compound & symmetry & system & functional & remark & result \\
\hline
MgHfO$_{3}$ & Cmcm & - & DD-r2SCANH & - & calculated minimum direct energy gap 6.462 eV \\
CsGeTlCl$_{6}$ & P312 & - & DFT-r2SCAN & - & wavenumber of the lowest-lying optical phonon at the Brillouin zone centre (negative if imaginary) -34.14 cm-1; one-third of the trace of the high-frequency dielectric tensor 3.026; orientationally averaged refractive index in the long-wavelength limit 1.740 \\
Ca$_{2}$SrO$_{3}$ & P-3m1 & - & PET-OMAD-S (machine-learned potential) & - & bulk elastic modulus 103 GPa \\
AgInSiTe$_{4}$ & I-4 & - & DFT-PBEsol & doubtful & one-third of the trace of the high-frequency dielectric tensor 12.30; κ$_{L}$ perpendicular to c at 300 K 2.179 W/m·K; orientationally averaged refractive index in the long-wavelength limit 3.507 \\
Cu$_{2}$Ge & Fm-3m & - & DFT (LDA) & - & atomic volume 14.2 A^3/atom \\
TaPt$_{2}$S$_{3}$Se$_{3}$ & Cm & - & rVV10 & - & enthalpy of formation -0.53 eV per atom \\
HfTi3C2As2 & P3m1 & - & vdW-DF3-opt1 & - & density of states within about 0.2 eV of the Fermi energy 0.676 states/eV per atom \\
MgVI$_{4}$ & P2/m & - & DFT (LDA) & - & net magnetic moment μ 0.50 μ_B/atom \\
MoNbPd4 & Pmmm & - & TM & doubtful: it includes the strain energy of another functional's geometry & enthalpy of formation -0.27 eV per atom \\
RbAlIn$_{2}$I$_{6}$ & R3 & - & WC & doubtful: it includes the strain energy of another functional's geometry & enthalpy of formation -0.84 eV per atom \\
Mg2STe & R3m & +4.5% shear strain between [1-100] and [0001] & r2SCAN+SOC & - & calculated minimum direct energy gap 1.803 eV \\
Fr$_{2}$AgBiBr$_{5}$Cl & I4mm & - & PBE0-1/3 & - & calculated VBM–CBM gap 3.49 eV \\